Q: What does r2SCAN+U give for γ-Ti3O5 (C2/c)?
A: The number of 3d electrons per titanium atom in filled states is 2.0, the band center ε_3d − E_VBM of occupied Ti states is -4.67 eV, the number of 2p electrons per oxygen atom in filled states is 5.0 and the band center ε_2p − E_VBM of occupied O states is -5.54 eV.

Q: What does r2SCAN+U give for CeFe2TiO6 (P21/c)?
A: The number of 3d electrons per titanium atom in filled states is 1.9, the band center ε_3d − E_VBM of occupied Ti states is -4.39 eV, the number of 2p electrons per oxygen atom in filled states is 4.9 and the band center ε_2p − E_VBM of occupied O states is -3.57 eV.

Task: estimate the r2SCAN result for FeCoIr₃ (R3m, no. 160).
Answer: number of 3d electrons per iron atom in filled states 6.6, occupied Fe 3d band center relative to the Fermi level -3.18 eV, number of 3d electrons per cobalt atom in filled states 7.7, occupied Co 3d band center relative to the Fermi level -2.73 eV, number of 5d electrons per iridium atom in filled states 7.9 and occupied Ir 5d band center relative to the Fermi level -3.70 eV

Q: What does r2SCAN give for NiInGa4 (P21/m)?
A: The number of 4s electrons per gallium atom in filled states is 1.1, the occupied Ga 4s band center relative to the Fermi level is -6.22 eV, the number of 4p electrons per gallium atom in filled states is 2.0 and the occupied Ga 4p band center relative to the Fermi level is -4.19 eV.

Task: estimate the r2SCAN result for LaRhSi (Pnma, no. 62).
Answer: number of 5d electrons per lanthanum atom in filled states 2.4, occupied La 5d band center relative to the Fermi level -2.67 eV, number of 4f electrons per lanthanum atom in filled states 0.2, occupied La 4f band center relative to the Fermi level -2.04 eV, number of 4d electrons per rhodium atom in filled states 8.3 and occupied Rh 4d band center relative to the Fermi level -2.94 eV

Task: estimate the r2SCAN+rVV10 result for NaLiHfCl6 (P-31c).
Answer: number of 5d electrons per hafnium atom in filled states 2.4, number of 3p electrons per chlorine atom in filled states 5.5 and band center ε_3p − E_VBM of occupied Cl states -1.36 eV

Q: What does r2SCAN+U give for Na₂Li₂NpO₄ (C2/m, no. 12)?
A: The number of 6d electrons per neptunium atom in filled states is 1.6, the band center ε_6d − E_VBM of occupied Np states is -3.90 eV, the number of 5f electrons per neptunium atom in filled states is 3.8, the band center ε_5f − E_VBM of occupied Np states is -0.88 eV, the number of 2p electrons per oxygen atom in filled states is 5.0 and the band center ε_2p − E_VBM of occupied O states is -3.02 eV.

Task: estimate the r2SCAN result for Rb2PtF6 (P-3m1).
Answer: number of 4p electrons per rubidium atom in filled states 6.0, band center ε_4p − E_VBM of occupied Rb states -8.16 eV, number of 5d electrons per platinum atom in filled states 7.4, band center ε_5d − E_VBM of occupied Pt states -3.10 eV, number of 2p electrons per fluorine atom in filled states 5.6 and band center ε_2p − E_VBM of occupied F states -3.22 eV

Q: What does r2SCAN give for GdCu₂O₄ (I4₁/a, no. 88)?
A: The number of 2p electrons per oxygen atom in filled states is 5.0 and the band center ε_2p − E_VBM of occupied O states is -3.46 eV.

Q: What does r2SCAN give for Co4Ni2Ir3 (C2/m)?
A: The number of 3d electrons per cobalt atom in filled states is 7.7, the occupied Co 3d band center relative to the Fermi level is -2.83 eV, the number of 3d electrons per nickel atom in filled states is 8.8, the occupied Ni 3d band center relative to the Fermi level is -2.27 eV, the number of 5d electrons per iridium atom in filled states is 8.0 and the occupied Ir 5d band center relative to the Fermi level is -3.67 eV.

Task: estimate the r2SCAN+U result for Cu₂(OH)₃Cl (P2₁/c, no. 14).
Answer: number of 3p electrons per chlorine atom in filled states 5.6 and band center ε_3p − E_VBM of occupied Cl states -1.62 eV

Task: estimate the r2SCAN result for KSnO(AsO₄) (Pna2₁, no. 33).
Answer: number of 4s electrons per arsenic atom in filled states 0.5, band center ε_4s − E_VBM of occupied As states -8.82 eV, number of 4p electrons per arsenic atom in filled states 1.2, band center ε_4p − E_VBM of occupied As states -4.88 eV, number of 2p electrons per oxygen atom in filled states 5.0 and band center ε_2p − E_VBM of occupied O states -2.36 eV

Q: What does r2SCAN give for TiFeSb (Pnma, no. 62)?
A: The number of 5p electrons per antimony atom in filled states is 3.9 and the occupied Sb 5p band center relative to the Fermi level is -4.32 eV.

Task: estimate the r2SCAN+rVV10 result for C32H28F6N8O4Zn (P-1).
Answer: number of 3d electrons per zinc atom in filled states 10, band center ε_3d − E_VBM of occupied Zn states -3.67 eV, number of 2p electrons per carbon atom in filled states 2.6, band center ε_2p − E_VBM of occupied C states -4.73 eV, number of 2p electrons per oxygen atom in filled states 4.7 and band center ε_2p − E_VBM of occupied O states -2.67 eV

Q: What does r2SCAN give for La₃Ag₃Au (Imm2, no. 44)?
A: The number of 5d electrons per gold atom in filled states is 9.6 and the occupied Au 5d band center relative to the Fermi level is -4.89 eV.

Q: What does r2SCAN give for Y2RuSnSi (C2/m)?
A: The number of 4d electrons per yttrium atom in filled states is 2.1, the occupied Y 4d band center relative to the Fermi level is -2.20 eV, the number of 4d electrons per ruthenium atom in filled states is 7.5, the occupied Ru 4d band center relative to the Fermi level is -2.34 eV, the number of 5s electrons per tin atom in filled states is 1.3 and the occupied Sn 5s band center relative to the Fermi level is -7.78 eV.

Q: What does r2SCAN+rVV10 give for C₂₂H₃₂CoN₂O₁₀ (P1, no. 1)?
A: The number of 2p electrons per nitrogen atom in filled states is 3.3, the band center ε_2p − E_VBM of occupied N states is -5.26 eV, the number of 1s electrons per hydrogen atom in filled states is 0.6, the band center ε_1s − E_VBM of occupied H states is -6.30 eV, the number of 3d electrons per cobalt atom in filled states is 7.3 and the band center ε_3d − E_VBM of occupied Co states is -1.66 eV.

Q: What does r2SCAN give for Pd8Zn2In (C2/m)?
A: The number of 4d electrons per palladium atom in filled states is 9.4, the occupied Pd 4d band center relative to the Fermi level is -2.59 eV, the number of 3d electrons per zinc atom in filled states is 10, the occupied Zn 3d band center relative to the Fermi level is -7.08 eV, the number of 5s electrons per indium atom in filled states is 1.1 and the occupied In 5s band center relative to the Fermi level is -6.30 eV.

Q: What does r2SCAN give for Ca₂PdCu₃Sn₄ (P-4m2, no. 115)?
A: The number of 5p electrons per tin atom in filled states is 3.3 and the occupied Sn 5p band center relative to the Fermi level is -2.87 eV.

Task: estimate the r2SCAN result for CsTmMo₂O₈ (P-3m1, no. 164).
Answer: number of 2p electrons per oxygen atom in filled states 4.8 and band center ε_2p − E_VBM of occupied O states -1.52 eV

Q: What does r2SCAN give for YbNi (Pnma, no. 62)?
A: The number of 5d electrons per ytterbium atom in filled states is 1.9, the occupied Yb 5d band center relative to the Fermi level is -2.17 eV, the number of 4f electrons per ytterbium atom in filled states is 13.6, the occupied Yb 4f band center relative to the Fermi level is -0.64 eV, the number of 3d electrons per nickel atom in filled states is 8.9 and the occupied Ni 3d band center relative to the Fermi level is -1.72 eV.

Q: What does r2SCAN+U give for SrCoNpO₅ (C2/c, no. 15)?
A: The number of 3d electrons per cobalt atom in filled states is 7.1, the band center ε_3d − E_VBM of occupied Co states is -2.78 eV, the number of 6d electrons per neptunium atom in filled states is 1.7, the band center ε_6d − E_VBM of occupied Np states is -4.03 eV, the number of 5f electrons per neptunium atom in filled states is 3.5 and the band center ε_5f − E_VBM of occupied Np states is -2.04 eV.

Q: What does r2SCAN give for Ca4YS5 (I4/mmm)?
A: The number of 4d electrons per yttrium atom in filled states is 2.1, the number of 3p electrons per sulfur atom in filled states is 5.3 and the occupied S 3p band center relative to the Fermi level is -4.60 eV.

Task: estimate the r2SCAN result for ScCoNi₂Ga₄ (R-3m, no. 166).
Answer: number of 4s electrons per gallium atom in filled states 1.1, occupied Ga 4s band center relative to the Fermi level -7.17 eV, number of 4p electrons per gallium atom in filled states 2.4 and occupied Ga 4p band center relative to the Fermi level -3.91 eV